With rev-vdW-DF2 on r2SCAN+rVV10 geometries, we obtain for the reaction Ge-Se + H2 → Ge-H + H-Se of one molecule with one Ge-Se bond in amorphous phase of GeSe (minimum from a search over such bonds) (remark: barely checked against measurements; a learned potential made the glass; probably about 0.2 eV too low, to judge by coupled cluster on molecules; a higher saddle may lie on the way) a transition-state energy (relative to the free gas and the empty glass) of 0.91 eV.